Simulation summary

Calculations on interstitial Ru in Ca3Al2Ge3O12 (Ia-3d) with the study of a defect (r2SCAN, against HSE06's band edges) yield an E_form (mid-gap Fermi level, growth conditions favoring the defect) of 6.64 eV and an interstitial incorporation energy of ruthenium from its elemental phase, with the Fermi level at the centre of the band gap of 6.64 eV. Calculations on CsAlO(TeO3) (Cmc21) with HSE06 yield a calculated E_gap of 4.91 eV. With r2SCAN, we obtain for the (0 0 1) surface of Zn3AsTe2 (Cc) a specific surface energy of 0.20 J m⁻². Calculations on ThRu3 (Cmcm) with r2SCAN yield a ρλ product of 13.9 10⁻¹⁶ Ω m², a minimum ρλ over the transport axes of 9.7 10⁻¹⁶ Ω m², a worst-axis ρλ product of 63.1 10⁻¹⁶ Ω m² and a spin polarization of the current (negative for minority spin) of 0.00 %. With r2SCAN, we obtain for Re6OsCN2 (P-6m2) (remark: with spin-orbit coupling) a formation energy ΔEcp relative to the most competing phases of 47 meV atom⁻¹. Calculations on BiPtTe (P-3m1) with r2SCAN yield a calculated E_gap of 0.00 eV. Experimentally, BiPtTe (pyrite type) has a band gap of 0 eV (a metal, no gap). With r2SCAN, we obtain for CsTa68S8 (P4/mmm) a ΔEf of -0.23 eV atom⁻¹. With r2SCAN, we obtain for La2Ce3N6 (C2/m) a ΔEf of -1.48 eV atom⁻¹.